Computed values

When Sc25Cd2N27 (I4/mmm) (middle pair) is calculated with r²SCAN, the shortest distance between the two Cd atoms is 4.572 Å.